gas-phase protolysis Cu(hfac)(vtms) + N2H4 → Cu(NH2NH)(vtms) + Hhfac, Hhfac: hexafluoroacetylacetone (enol), hfac: hexafluoroacetylacetonate, vtms: vinyltrimethylsilane, SiC5H12 by collision-limit rate theory on ωB97M-V//ωB97X-D3(BJ) (remark: this method missed its lab check on rates; no saddle was found, and the real rate may be far lower) => log10 of an upper limit on the rate constant (cm³ molecule⁻¹ s⁻¹) at 100 °C in the high-pressure limit -30.7, log10 of an upper limit on the rate constant (cm³ molecule⁻¹ s⁻¹) at 200 °C in the high-pressure limit -25.8, log10 of an upper limit on the rate constant (cm³ molecule⁻¹ s⁻¹) at 300 °C in the high-pressure limit -22.6, log10 of an upper limit on the rate constant (cm³ molecule⁻¹ s⁻¹) at 400 °C in the high-pressure limit -20.4
polar orthorhombic (Pca21) HfO2 with Se on 3.12% of the anion sites, Hf32O62Se2 cell at zero stress, coherent polarization reversal in which polar layers become spacers and vice versa by PBEsol (remark: not checked against measurements) => polarization reversal barrier 92.5 meV per formula unit, energy of the switched state relative to the initial state, with the dopant sites unchanged 43.0 meV per formula unit, spontaneous polarization Ps (half the switched charge along c) 57.8 μC/cm2
β-gallium sesquioxide (space group C2/m), Cd replacing Ga, charge +1, spin 1, on the Ga site with 6 O at a mean 2.00 Å, about Cs symmetry, nucleus: Ga with 4 O at 1.82 to 1.89 Å, 3.33 Å from the atom with the most spin by DD-PBE0 on HSE06 geometries (remark: the isotropic part lacks core polarization) => A_iso(⁶⁹Ga) -15.9 MHz, axial hyperfine coupling constant b of ⁶⁹Ga (with A∥ = a + 2b) 0.32 MHz
bulk GaF3 (space group R-3c), etch reaction GaF3(s) + CO(g) → GaF3(CO)(g) by rev-vdW-DF2//r2SCAN+rVV10 (remark: only r2SCAN+rVV10 has a lab check's verdict) => net reaction energy per atom removed 1.72 eV
gallium monoarsenide (GaAs), Co replacing Ga, charge -1, spin 3/2, about Td symmetry, nucleus: As with 4 Ga at 2.45 to 2.46 Å, 10.12 Å from the atom with the most spin, mean of 12 alike by DD-PBE0 on HSE06 geometries (remark: the isotropic part lacks core polarization) => ⁷⁵As isotropic hfcc 2.24 MHz, ⁷⁵As anisotropic HFCC (A∥ − A_iso)/2 0.26 MHz
rutile SnO2 (space group P42/mnm), Mn on Sn's site, charge +1, spin 2, about C2v symmetry, nucleus: Sn with 6 O at 2.06 to 2.09 Å, 3.16 Å from the atom with the most spin, mean of 2 alike by HSE06 (remark: the isotropic part lacks core polarization) => isotropic ¹¹⁹Sn hyperfine coupling constant A_iso -69.6 MHz, A_dip(¹¹⁹Sn) (A∥ = A_iso + 2A_dip) -2.50 MHz
chlorine-terminated (101) surface of α-cristobalite SiO2 with 4.9 Cl atoms/nm², C atom (in CH3; bonded to 3 H, and to Si of the surface) of reacted AlMe3 (split into C2H6AlCl (with Cl from the slab, with no bond to the surface) and CH3 (on Si)), 0.61 nm⁻² coverage by r2SCAN on r2SCAN+rVV10 geometries (remark: other products may be lower) => ground-state Bader charge of C -0.88 e, atoms-in-molecules (AIM) charge on C with the core vacancy present and its charge counted -1.46 e, change in adsorbate Bader electron population from the ground state to the core-hole state (overestimates electron transfer) 0.21
Si(111), with one H on each top Si atom, surface Si atom (bonded to 3 Si, and to Si of the adsorbate; level with the adsorbate-free surface's top heavy atom) beside reacted SiH2 (turned into SiH3 (with H from the slab, on Si)), coverage 0.87 per nm² by r2SCAN on r2SCAN+rVV10 geometries (remark: other products may be lower) => ground-state Bader charge of Si -0.11 e, atoms-in-molecules (AIM) charge on Si with the core vacancy present and its charge counted -1.58 e